Simulation summary

r²SCAN+rVV10 run on initially bare a-HfO₂ with 7.5 HBr adsorbed per nm², 1.20 nm^2 surface supercell (remark: a rebuilt layer, which a real surface needn't reach; one patch of a glass that a learned potential made) finished: mean Bader charge (added H bonded to 1 O) = 0.62 e, mean H-O bond length (added H bonded to 1 O) = 0.984 Å
r²SCAN+rVV10 run on initially clean α-Al₂O₃(0001) after 1:2 replacement of oxygen by fluorine (5.1 O nm⁻² replaced), 1.37 nm^2 surface supercell finished: mean Bader charge (added F bonded to 2 Al) = -0.90 e, mean F-Al bond length (added F bonded to 2 Al) = 1.828 Å